Al-site Cr in alpha-Al2O3 (neutral defect with 3 unpaired electrons) was studied in PBEsol, where its d(Cr–O) for the 3 closest O atoms equals 1.94 Å, its force constant k of the Cr–O stretch (3 nearest O atoms) equals 8.4 eV/Å², its 4th to 6th shortest Cr–O interatomic distance equals 1.99 Å and its Cr–O stretching force constant for the 4th to 6th nearest O atoms equals 5.7 eV/Å².